Computed values

Calculations on SnAg₂MgTe₂Se₂ in Fmm2 with LAK (remark: doubtful) yield a harmonic mean of the directional hole effective masses of 0.559 m₀.
Calculations on a sheet of InSbS in Cm (1 layer) with TASK yield a harmonic mean of the directional hole effective masses of 0.778 m₀.
Calculations on Y₂SSeH₂ in P-3m1 with r2SCAN yield a harmonic mean of the directional hole effective masses of 0.261 m₀.
Calculations on Mo₂SeTe₃ in P2/m with WC yield a harmonic mean of the directional hole effective masses of 1.942 m₀.
Calculations on VSeSH in Pm with vdW-DF2 yield a harmonic mean of the directional hole effective masses of 1.738 m₀, an optical transition energy (median) of 2.971 eV and an E_mix (ref. VSe₂H and VS₂H, both R3m) of -2.01 meV atom⁻¹.
Calculations on CuCs₂As in Cmcm with SCAN yield a harmonic mean of the directional hole effective masses of 1.152 m₀.
Calculations on HfSi₆C₇ in Imm2 with r2SCAN yield a harmonic mean of the directional hole effective masses of 0.674 m₀.
With r2SCAN+rVV10, we obtain for ZrAg₃NaSe₂S₂ in Cmm2 a harmonic mean of the directional hole effective masses of 0.694 m₀ and an E_mix (ref. NaAg₃ZrSe₄ and NaAg₃ZrS₄, both P-43m) of -2.764 meV atom⁻¹.